Calculated properties

MgCoTe3 in P4/mmm
functional: r2SCAN+rVV10
formation energy per atom: -0.17 eV/atom

Ba5Fe8Ru2As10 in I4/m, non-spin-polarized
functional: r²SCAN
density: 6.95 g/cc
cohesive energy: 4.05 eV/atom
DOS(EF): 0.546 per eV per atom

ZnSnSiO5 in P1
functional: r2SCAN+rVV10
theoretical lowest direct bandgap: 2.97 eV

Cr3Si-type Nb3Os
functional: r²SCAN
density: 11.43 g/cc
energy relative to competing phases: -60 meV/atom
cohesive energy: 7.16 eV/atom
DOS(EF): 0.65 per eV per atom
experimental value: density = 11.59 g/cm³

MgAg4Bi2 in P-1
functional: r2SCAN+rVV10
net spin moment: 0.00 μB per atom

CuPdO2 in Pmm2
functional: r²SCAN
net spin moment: 0.00 μB per atom

AgSbO3 in C2/m
functional: AFQMC on cohesion (against r2SCAN)
AFQMC correction to E_coh: -0.03 eV/atom

LaAu2InO4 in Cmcm
functional: r²SCAN
formation energy per atom: -1.71 eV/atom